DFT results

crystal; space group; system; method; remark; result
LaIr2GeP(100) surface; P4/nmm, No. 129; 8.3 Å film; DFT-r2SCAN; -; "average nearest-neighbour interatomic distance 2.540 Å; separation of the film's two opposite outermost atomic planes 6.695 Å; minimum atomic pair distance r_min 2.318 Å"
CuGeNO; Pmc21; -; SOGGA; -; orientationally averaged effective hole mass (harmonic average) 1.027 m₀
YNi3Si2; P6_3/mmc, No. 194; substitutional La on the Y site (LaY), 25% La; DFT-PBEsol; -; N(E) within ~0.4 eV of EF 0.595 states/eV per atom
B4N3P; Amm2, No. 38; substitutional C on the P site (CP), 1 in 8; AM05; doubtful: it includes the strain energy of another functional's geometry; substitution energy -2.9 eV